* tetragonal Ca2HFCl2 in P-4m2, no. 115: r²SCAN+D3(BJ) lattice constant a 3.832 Å, lattice constant c 6.780 Å, density 2.854 g/cm³, mean distance to the nearest neighbour 2.519 Å, mean distance from Cl to its 8 nearest neighbours 2.988 Å
* rhombohedral ZrS2 (zirconium disulphide) in R-3m, no. 166, 2D sheet, 2-layer stack: HSE06+D3 computed band gap 1.89 eV [observed: ZrS2 (P-3m1): band gap 1.68 eV (n-type)]
* rhombohedral Ti2PdCu2Zn2 in R-3m, no. 166: GGA-PBEsol magnetic moment 0.15 μB/atom
* monoclinic InGa4AsSb4 in Cm, no. 8, (010) slab, t_film = 6.5 Å: r²SCAN surface energy 0.55 J/m2
* rhombohedral AgCuZn2 in R-3m, no. 166, (11-20) slab, t_film = 8.2 Å: SOGGA computed band gap 0.00 eV
* rhombohedral HfSe2 (hafnium(IV) selenide) in R-3m, no. 166, 2D sheet, 2-layer stack: r²SCAN+D3(BJ) ionization potential 5.87 eV
* tetragonal ScRh2Si in I4/mmm, no. 139: r²SCAN formation energy -1.01 eV/atom
* tetragonal BaLaSb in I4/mmm, no. 139, tin substitutional on antimony, 1 of 10 replaced: r²SCAN density of states within about 0.4 eV of the Fermi level 1.000 states/eV per atom
* KCuF3 in Pm-3m, neutral Cu vacancy, 40-atom cell: DFT-LDA density of states within about 0.4 eV of the Fermi level 0.300 states/eV per atom
* hexagonal Y3NiAlS7 in P63, no. 173, phosphorus substitutional on sulfur (site 3 of 3), 1 of 14 replaced: r²SCAN largest spin moment on one atom 1.206 μB
* orthorhombic InGa2P2Sb in Imm2, no. 44, silicon substitutional on phosphorus (next to 4 Ga), 1 of 10 replaced: DFT-LDA (remark: doubtful: it includes the strain energy of another functional's geometry) substitution energy 0.87 eV
* trigonal Ga2TeSe in P3m1, no. 156, neutral gallium vacancy (site 6 of 6), supercell size: 36 atoms, reference: pure elements: r²SCAN+D3(BJ) formation energy 2.18 eV
* Cu3Au-type MnPd3, neutral antisite palladium on the manganese sublattice, periodic cell with 32 atoms: PBEsol+DMFT largest lasting moment of a d shell in the paramagnet 4.130 μB, largest instantaneous moment of a d shell 4.206 μB
* monoclinic CoNi in C2/m, no. 12, (001) slab, t_film = 3.8 Å: PBEsol+SOC surface energy 2.60 J/m2
* orthorhombic In3BiTe4 in Pmmn, no. 59, lead substitutional on indium (site 2 of 2), 1 of 12 replaced: r²SCAN density of states within about 0.4 eV of the Fermi level 0.427 states/eV per atom
* monoclinic BaN3Cl in P21/m, no. 11: B1WC computed widest gap near the Fermi level 5.411 eV, computed gap between filled and empty levels 5.411 eV
* rhombohedral MgLa2FeO6 in R-3, no. 148: r²SCAN lattice constant a 5.553 Å, lattice constant c 13.31 Å
* orthorhombic Pt2GeBi in Pbcm, no. 57, (100) slab, t_film = 7.8 Å: SG4 density of states within about 0.2 eV of the Fermi level 0.553 states/eV per atom
* ScPd8 in C2/m: HSE12s computed band gap 0.00 eV
* hexagonal ZrNiSi in P63mc, no. 186, (11-20) slab, t_film = 4.0 Å: HSE ionization potential 4.22 eV
* trigonal Hf2Zr2SSe7 in P3m1, no. 156, neutral selenium vacancy (site 5 of 7), periodic cell with 48 atoms: r²SCAN+D3(BJ) (remark: doubtful: the moment doesn't fit the electron count, so bands are partly filled on this k-mesh) net spin moment of the cell 1.172 μB, largest spin moment on one atom 0.136 μB
* tetragonal GeSiO4 in P-421m, no. 113, neutral germanium vacancy, periodic cell with 24 atoms: HSEsol computed widest gap near the Fermi level 3.013 eV, net spin moment of the cell 4 μB, largest spin moment on one atom 0.626 μB
* tetragonal Y5Pd4In in P4/mmm, no. 123, (101) slab, t_film = 3.4 Å: PET-OMAD-S (machine-learned potential) (remark: doubtful: this method may have relaxed the cell to another structure than the given one) surface energy 1.28 J/m2
* tetragonal Sn5As4P in I4/mmm, no. 139, (100) slab, t_film = 4.0 Å: HSE computed band gap 0.00 eV
* trigonal Co2Ni2Cu in P-3m1, no. 164: EAM (force field) bulk modulus 162 GPa
* hexagonal Sc2AsSb in P63/mmc, no. 194, tellurium substitutional on antimony, 1 of 8 replaced: HISS (remark: doubtful) density of states within about 0.4 eV of the Fermi level 0.185 states/eV per atom
* tetragonal Ca2Cu3AlGe4 in P-4m2, no. 115: MACE-MPA-0 (machine-learned potential) bulk modulus 74 GPa
* fluorite-type cobalt disilicide, rhenium substitutional on silicon, 1 of 16 replaced: DFT-LDA (remark: doubtful: it includes the strain energy of another functional's geometry) substitution energy 0.93 eV
* triclinic MgHfZn11 in P-1, no. 2, aluminum substitutional on zinc (next to 10 Zn), 1 of 22 replaced: optB88-vdW density of states within about 0.4 eV of the Fermi level 0.232 states/eV per atom
* trigonal LaAu2ZnGa2 in P-3m1, no. 164, (11-20) slab, t_film = 4.4 Å: r²SCAN+D3(BJ)-ATM work function 4.21 eV
* Sc3Co2Zn3 in P-62m, neutral Zn interstitial, 24-atom cell: M11-L density of states within about 0.4 eV of the Fermi level 0.700 states/eV per atom
* trigonal MgBe2N2 in P-3m1, no. 164, neutral magnesium vacancy, supercell size: 45 atoms, reference: pure elements: PET-OMat-S (machine-learned potential) formation energy 3.96 eV